Hf4GeC2P (P-6m2, hexagonal) was studied in r²SCAN, where its bulk modulus K equals 176 GPa. BaSr2Pd (Cmcm) was studied in r2SCAN+rVV10, where its bulk modulus K equals 17 GPa. Ba2Tl2O5 (Pnma, orthorhombic) was studied in r²SCAN, where its bulk modulus K equals 79 GPa. Within r²SCAN, SrSbO3 (P2_1/c, monoclinic) is found to have a bulk modulus K of 139 GPa. AuIrTi2 (P4/mmm, tetragonal) was studied in r²SCAN, where its bulk modulus K equals 186 GPa. Within r²SCAN, Fe4Co8Al3Si (R-3m) is found to have a bulk modulus K of 212 GPa. Zn4CuCa2Si3 (P-4m2, tetragonal) was studied in r²SCAN, where its bulk modulus K equals 80 GPa. In2PtCo2Sc5 (P4/mbm, tetragonal) was studied in r²SCAN, where its bulk modulus K equals 92 GPa.